crystal; symmetry; system; theory; remark; energy relative to the ferromagnetic start [meV per Mn atom]
MnPtAs; F-43m, no. 216; AFM, alternating (001) planes; DFT (PBE); doubtful: it includes the strain energy of another functional's geometry; 122.5
Mn3ZnC; Pm-3m, no. 221; AFM, alternating (111) planes; DFT (PBE); doubtful: it includes the strain energy of another functional's geometry; 33.65
NaLaMn2O6; P4/mmm, no. 123; non-spin-polarized; DFT (PBE); doubtful: it includes the strain energy of another functional's geometry; 942.1
MnP2O7; P63/m, no. 176; non-spin-polarized; DFT (PBEsol); -; 1448
L12 MnZn3; Pm-3m; spins alternating (111) planes; RPBE; doubtful: it includes the strain energy of another functional's geometry; 201.3
Mn5Ga3Al2; C2/m, no. 12; non-spin-polarized; LDA (VWN); doubtful: it includes the strain energy of another functional's geometry; 209.0
MnSi2O5; C2/c, no. 15; AFM, alternating (001) planes; r2SCAN meta-GGA; doubtful: it includes the strain energy of another functional's geometry; -5.74
Na2Mn2PAs; P4mm, no. 99; AFM, alternating (100) planes; r2SCAN meta-GGA; doubtful: it includes the strain energy of another functional's geometry; -747.2
manganese diselenide (MnSe2); Pa-3, no. 205; non-spin-polarized; DFT-LDA; doubtful: it includes the strain energy of another functional's geometry; 121.2
strontium manganese trioxide (SrMnO3); P63/mmc, no. 194; non-spin-polarized; PBE+U; doubtful: it includes the strain energy of another functional's geometry; 2645
BaSrMn2O6; P-6m2, no. 187; non-spin-polarized; SCAN; doubtful: it includes the strain energy of another functional's geometry; 1600
CsMnP; P4/nmm, no. 129; non-spin-polarized; PW91; doubtful: it includes the strain energy of another functional's geometry; 186.4
CaMnN2; P63/mmc, no. 194; non-spin-polarized; DFT (PBEsol); doubtful: it includes the strain energy of another functional's geometry; 630.4
LiMnSnO4; Pmc21, no. 26; non-spin-polarized; PW91; doubtful: it includes the strain energy of another functional's geometry; 1153
CaMn2Pb2; I4/mmm, no. 139; AFM, alternating (100) planes; WC; doubtful: it includes the strain energy of another functional's geometry; -121.7
Mn2GaSi; Pmn21; spins alternating (100) planes; r2SCAN meta-GGA; doubtful: it includes the strain energy of another functional's geometry; 126.7
K3NaMnCl6; R-3c; no spin; DFT-LDA; -; 1633
hübnerite (manganese tungsten oxide); -; non-spin-polarized; LDA (VWN)+U; doubtful: it includes the strain energy of another functional's geometry; 3127
Mn2SeTe; R3m, no. 160; non-spin-polarized; DFT (PBE); doubtful: it includes the strain energy of another functional's geometry; 1078
NiAs-type MnSb; P63/mmc; spins alternating (0001) planes; MS2; doubtful: it includes the strain energy of another functional's geometry; 106.4
ScMn2AlC; P4/mmm; no spin; DFT-LDA; doubtful: it includes the strain energy of another functional's geometry; 22.37
Mn6GaSn; P-6m2, no. 187; non-spin-polarized; MS2; doubtful: it includes the strain energy of another functional's geometry; 427.9
MnSe; F-43m; spins alternating (111) planes; DFT (PBE); doubtful: it includes the strain energy of another functional's geometry; -252.4
Lu3Mn3Ga2Si; P-6, no. 174; non-spin-polarized; PW91; doubtful: it includes the strain energy of another functional's geometry; 367.5